Computed values

Crystal  Case  Method  Remark  Result
the gas-phase oxidative addition IrCl(CO)2 + H2 → IrH2Cl(CO)2  -  ωB97X-D3(BJ)  -  entropy of the singlet transition state for step 2 of 2 relative to the separated reactants at 298 K and 1 bar -117.7 J/(mol K); zero-point energy contribution to the transition-state enthalpy relative to the separated reactants (singlet pathway, step 2 of 2) 10.9 kJ/mol
ion-pair production in the gas phase (e + WOBr<sub>2</sub> → WOBr⁺ + Br⁻ + e)  -  r²SCAN-D4//ωB97X-D3(BJ)  not checked against measurements; a ground state's spin is unsure  thermochemical threshold at 0 K 9.15 eV
the reaction CHCHCCH2O* + O* → CCHCCH2O* + OH* on Ru(10-11)  -  rev-vdW-DF2  this method missed its lab check  energy barrier measured from the isolated adsorbed reactants 1.34 eV
β-molybdenum disilicide  point defect Fe<sub>i</sub>  r2SCAN  a lower state may be missing  number of unpaired electrons in the -1 charge state 1; number of unpaired electrons in the -2 charge state 0.0; on-site magnetic moment of Fe in the -1 charge state, integrated over the PAW sphere 0.70 μ_B